DFT results

Within r²SCAN+rVV10, GaLaNiPt (R3m) (remark: doubtful) is found to have an average Fermi velocity of 4.817 10⁵ m/s.
Within mBEEF, InSc2Te (R3m) (remark: doubtful) is found to have an average Fermi velocity of 2.820 10⁵ m/s.
AgPd2Zn (P4/mmm) (at the lattice parameters of Au2AgZn) was studied in BLYP (remark: doubtful), where its average Fermi velocity equals 9.670 10⁵ m/s.
Within LAK, RhTi2 (I4/mmm) (-3.6% biaxial strain parallel to (001), zero out-of-plane strain) is found to have an average Fermi velocity of 4.928 10⁵ m/s, an E_strain of 55.72 meV per atom and an average in-plane stress (tensile positive) of -16.99 GPa.
AgInSc2 (P4/mmm) was studied in LAK (remark: doubtful), where its average Fermi velocity equals 3.225 10⁵ m/s.
Sr2RuGa (R3m) was studied in WC+SOC (remark: doubtful), where its average Fermi velocity equals 3.269 10⁵ m/s.
Within HISS, AgV (P4/nmm) (remark: doubtful) is found to have an average Fermi velocity of 4.206 10⁵ m/s.
LaSc (P4/nmm) was studied in revTPSS (remark: doubtful), where its average Fermi velocity equals 2.070 10⁵ m/s.